Computed values

r2SCAN gives Pd2CsP4 (I4/mmm, #139) a volume of 21 Å³ per atom.
r2SCAN predicts that magnesium aluminate (MgAl2O4) (R-3m, #166) has a bulk modulus of 94 GPa. Experimentally, MgAl2O4 (spinel, Fd-3m) has a bulk modulus of 196 GPa (from measured single-crystal elastic constants).
HSE06 predicts that SrTeSe2 (P-42_1m, #113) has a calculated least direct gap of 1.89 eV.
r2SCAN gives the (100) surface plane of Nb2Ba7O12 (P2/c, #13) (remark: on (100), next to Ba and O) a barrier to splitting gaseous H2 in r2SCAN of 0.23 eV, a barrier to splitting adsorbed H2 in r2SCAN of 0.34 eV, a transition-state energy for splitting H2 in r2SCAN of 0.23 eV and an energy of H2's fragments side by side in r2SCAN of 0.09 eV.
r2SCAN gives IrNi3Ge4 (P2_1/m, #11) a calculated band gap of 0.0 eV.
PBEsol gives Al4NiCs2Si2 (I4/mmm, #139) a magnetic moment of 0.0 μB per atom.
PBEsol gives IrRu6WTi4Sc4 (Fm-3m, #225) a bulk modulus of 190 GPa.
r2SCAN gives LiNiGe (P63/mmc) a formation energy of -0.3 eV per atom.